We ran r2SCAN meta-GGA on Al₂PdRhTi₂ [P6̄m2] and found that its states at the Fermi level is 0.57 per eV per atom.
When CuLi₂Br₃ [Imm2] is calculated with r2SCAN meta-GGA, the computed least direct gap is 2.50 eV.